Calculated properties

When CdGe2I6 (P-3m1) is calculated with HSE06@PBE, the calculated smallest direct gap is 2.689 eV.

When the titanium molybdenum nitride TiMoN2 (R-3m, No. 166) (at 12 GPa) is calculated with PBE, the change in volume is -3.575 %.

We ran PBEsol on ordered MgSn0.25Ge0.25Si0.5N2 (P1, No. 1) (uniaxial [001] strain of -1%) and found that its hole mass (harmonic mean over directions) is 1.696 m_e, its energy relative to the unstrained cell is 0.684 meV/atom and its uniaxial stress, positive in tension is -1.892 GPa.

When ordered Sn0.25Ge0.5Si0.25O2 (Pmmm, No. 47) is calculated with SevenNet-l3i5 (machine-learned potential), the shear modulus (Hill average) is 118.4 GPa and the Young's modulus (Hill average) is 299.3 GPa.

When the tantalum vanadium nitride TaVN2 (P-6m2, No. 187) (+2% (0001) biaxial strain, out-of-plane dimension fixed) is calculated with PBEsol (remark: without LO-TO splitting), the top optical phonon is 618 cm⁻¹.

When ordered SnS0.25Se0.75 (P4/mmm, No. 123) is calculated with r2SCAN, the density is 5.801 g/cm³, the mean distance to the nearest neighbour is 2.954 Å, the lattice constant a is 4.224 Å, the lattice constant c is 11.94 Å and the mean distance from the Sn site to its 6 nearest neighbours is 2.986 Å.

Experimentally, Sb4GeTe7 (P-3m1) has a formation enthalpy of -135.32 kJ/mol, or -0.11687 eV/atom (layered tetradymite-like, 298 K, silver-saturated, extrapolated from 455-505 K, EMF of galvanic cells). We ran LDA on hexagonal Sb4GeTe7 (P-3m1, No. 164) and found that its energy of formation is -0.11 eV per atom.

We ran vdW-DF-cx on the Tl-Pb compound TlPb2 (P6/mmm, No. 191) (remark: doubtful: differences from other cells or methods may come from unequal k-meshes, smearings or other settings; without LO-TO splitting) and found that its top optical phonon is 85 cm⁻¹.

When SrCaHfIrO6 (I-4) (+2.25% uniaxial strain along [100], other dimensions held) is calculated with PBEsol, the calculated band gap is 0.00 eV.

We ran r2SCAN on rhodium(III) oxide (R-3c, No. 167) and found that its hole mass (harmonic mean over directions) is 2.498 m_e.

When MnAs (Pnma) (-1% biaxial strain in the (001) plane) is calculated with PET-OMat-S (machine-learned potential), the energy relative to the unstrained cell is 2.049 meV/atom and the mean in-plane stress, positive in tension is -2.361 GPa.

When Sc2InGaN4 (P21/m) (-2.4% biaxial strain in the (001) plane) is calculated with PBE0, the calculated band gap is 3.19 eV.

When rock-salt cesium bromide is calculated with LDA, the volume is 43.5 Å³ per atom.

When a nanosheet of PtZrS2Se2 (+0.75% in-plane biaxial strain) is calculated with PET-OMat-S (machine-learned potential), the energy relative to the unstrained cell is 0.957 meV/atom and the mean in-plane stress, positive in tension is 0.537 N/m.

When WMoBi2Br2 (P-6m2) is calculated with LDA, the density of states within about 0.2 eV of the Fermi level is 1.118 states/eV per atom, the spin polarisation near the Fermi level is 3.12 % and the largest spin moment on one atom is 0.098 μB.

We ran PBEsol on Ti2CSi (R-3m, No. 166) and found that its energy of formation is -0.80 eV per atom.

When the lead zirconium tin oxide Pb2ZrSnO6 (Cm, No. 8) is calculated with PBE (remark: without LO-TO splitting), the top optical phonon is 677 cm⁻¹.

When ordered W0.5Mo0.5 (Cmmm, No. 65) is calculated with LDA, the volume is 15.3 Å³ per atom.

We ran SCAN on the rubidium silver selenide RbAgSe (F-43m, No. 216) and found that its calculated smallest direct gap is 0.680 eV.

We ran revPBE on cubic barium stannate (uniaxial [001] strain of -0.5%) (remark: doubtful: it includes the strain energy of another functional's geometry) and found that its energy relative to the unstrained cell is 0.581 meV/atom.

When ordered Ta0.5Nb0.5W (F-43m, No. 216) is calculated with PBEsol, the elastic constant C44 is 66.50 GPa, the Poisson's ratio (Hill average) is 0.360, the longitudinal speed of sound in a polycrystal is 4.755 km/s, the transverse speed of sound in a polycrystal is 2.222 km/s and the elastic Debye temperature is 292.8 K.

When Bi3Sb (R3m) (+1.5% biaxial strain in the (0001) plane) is calculated with PET-OMAD-S (machine-learned potential), the lowest optical phonon at the zone centre (negative if imaginary) is 48.86 cm⁻¹.

When hafnium indium carbide MAX phase is calculated with SevenNet-l3i5 (machine-learned potential), the energy of formation is -0.75 eV per atom.

When the Mn-Fe-Ga compound Mn3Fe3Ga2 (Amm2, No. 38) (biaxial ε∥ = +3%, (010) plane) is calculated with PBEsol, the net moment is 1.24 μB per atom.